Calculated properties

## RbMgBiCl6 (P312, No. 149)
MACE-MPA-0 (machine-learned potential) results
volume per atom: 34 Å^3/atom